Within r²SCAN, an In atom (neighbours O at 2.02, 2.03, 2.04 and 2.06 Å; nearest metal In at 3.14 Å; 2.27 Å from the defect) at an O vacancy (charge +2; the missing O was bonded to 2 In, 1 Ga and 1 Zn; nearest metals In at 2.3 Å, Zn at 2.5 Å, In at 3.0 Å, Ga at 3.3 Å and Ga at 3.4 Å) in a-InGaZnO4 cooled at a rate of 270 × 10¹² K/s (remark: not checked against measurements; a learned potential made the glass; includes a lasting rearrangement of the glass; without the cell's charged background, about 0.2 eV higher per unit of positive charge; with the core hole its sign may differ) is found to have an initial-state In 1s binding energy relative to the average for indium in the defect-free film of 0.61 eV and an initial-state In 1s core-level binding energy shift relative to the same atom in the defect-free structure of 0.57 eV.